Computed values

HSE06 on r2SCAN geometries run on amorphous InGaZnO4 of low density (4.75 g/cm³), O atom (bonded to 2 In and 1 Ga; 2.79 Å from the defect) at an O vacancy holding two H (charge 0; as two H on metals; the missing O was bonded to 2 In and 1 Zn; nearest metals In at 2.1 Å, In at 2.5 Å, Zn at 2.5 Å, Zn at 2.6 Å and Zn at 3.7 Å) (remark: such values missed their lab check; a learned potential made the glass) finished: ¹⁷O C_Q = 6.14 MHz
RPBE on r2SCAN geometries run on magnesia (Fm-3m), oxygen recoil atom, 6-fold coordinated by Mg, 184 atoms in the cell, 0 K, knock-on direction ≈3° from [211] and 33° from an outward bond vector, Mg atom 1.8 Å ahead and 1.1 Å off that line, one run with recoil energy 74 eV (remark: not checked against measurements) finished: E_stored (relaxed defect configuration) = 9.81 eV
transition-state theory on RPBE//r2SCAN+rVV10 run on fluorinated wurtzite ZnO(10-10), with 11.9 F per nm², ligand transfer F* + SiCl4 → Cl* + SiFCl3, which hands Cl to a top Zn atom (originally bonded to 4 F and 1 O; already with 1 Cl in place of as many F), 1.34 nm² cell (remark: r2SCAN+rVV10 missed its lab check on barriers; the surface is metastable, as it has a lower form) finished: log10 of the pseudo-first-order rate constant in s⁻¹ per free site, from the gas at 1 Torr and 150 °C = -15.0, log10 of the pseudo-first-order rate constant in s⁻¹ per free site, from the gas at 1 Torr and 250 °C = -11.9, log10 of the pseudo-first-order rate constant in s⁻¹ per free site, from the gas at 1 Torr and 350 °C = -9.9
r2SCAN+rVV10 run on HfO2, tetragonal, S.G. P42/nmc, cation sites 12.5% La and 6.25% W, zero external stress, random alloy modelled by one Hf26La4W2O64 SQS (remark: not checked against measurements; the tetragonal cell is distorted, and is tetragonal only on average) finished: shortest lattice parameter of the pseudocubic cell = 5.123 Å, median of the three pseudocubic lattice parameters = 5.141 Å, longest pseudocubic lattice constant = 5.309 Å
r2SCAN+rVV10 run on clean (110) facet of W, Mo(CO)6 adsorbed on a full inhibitor layer of thiophene (bound by thiophene → C4H4S*; 2.7 per nm²), less one molecule per cell,, 1.48 nm² supercell (remark: not checked against measurements) finished: molecular adsorption energy, E(surface + molecule) − E(surface) − E(molecule) = -0.62 eV
ωB97X-D3(BJ) run on transition state of the gas-phase reaction HfCp2Cl2 + cyclo[NHSiH2NHSiH2] → Hf(NHSiH2NHSiH2Cl)Cp2Cl, singlet path; second reactant: a molecular model of a silazane ring of two Si; surface modeled: silicon nitride finished: magnitude of the imaginary wavenumber = 63 cm-1, Hirshfeld fragment charge (first reactant) = 0.13 e
B2GP-PLYP-D3(BJ)//ωB97X-D3(BJ) run on gas-phase ion-pair dissociation e⁻ + GaFBr2 → GaBr2⁺ + F⁻ + e⁻ (remark: not checked against measurements) finished: thermochemical reaction threshold ΔE(0 K) = 9.53 eV
r2SCAN+rVV10//rev-vdW-DF2 run on conversion of H2* + Cl* to HCl* + H* over δ-Ni2Si(100) with Ni termination (b the shortest axis, c the longest) (remark: not checked against measurements) finished: reaction energy at infinite separation of the adsorbed species = 1.20 eV
ωB97M-V/C-PCM//B3LYP-D4 with no outer waters run on aqueous half-reaction [MoCl3(OH)2(H2O)]⁻ + H⁺ + e⁻ ⇌ [MoCl3(OH)(H2O)2]⁻ (remark: the same calculation in ωB97M-V/SMD missed its lab check) finished: standard reduction potential on the SHE scale = 0.05 V
DFT (r2SCAN) run on diamond cubic Si (Fd-3m), S on Si's site next to interstitial H, charge +1, C3v symmetry, atom: the defect's H, with 1 Si as neighbours finished: ωE (stiffest axis, all other atoms clamped) = 1948 cm-1, Einstein-oscillator wavenumber ν̃_E for one atom vibrating along its second-stiffest axis in an otherwise rigid lattice = 792 cm-1, ν̃_E (softest axis, all other atoms fixed) = 784 cm-1
r2SCAN+rVV10 run on 4H polytype of CdZrO3, sp. gr. P1, zero external stress (remark: not checked against measurements; the 4H hexagonal cell's phonons weren't tested) finished: shortest lattice parameter = 5.624 Å, median cell edge length = 5.635 Å, lattice constant along the longest crystallographic axis = 10.187 Å, volume per formula unit = 70.22 Å³, maximum deviation of the atoms from their ideal crystallographic positions = 3.44 Å
r2SCAN-D4//ωB97X-D3(BJ) run on gas-phase dissociative electron attachment e⁻ + GeMe3(NC4H8) → GeMe2(NC4H8) + CH3⁻, ligand: pyrrolidino (remark: not checked against measurements) finished: thermochemical reaction threshold ΔE(0 K) = 3.12 eV